formula, space group, method, result
Hf2MnNi, P4/mmm, AM05, electronic DOS in a window of about ±0.2 eV centered on the Fermi energy 0.735 states/eV per atom; ⟨vF⟩ 3.521 10⁵ m/s
PdNiP, P-62m, DFT-PBE, electronic DOS in a window of about ±0.2 eV centered on the Fermi energy 0.671 states/eV per atom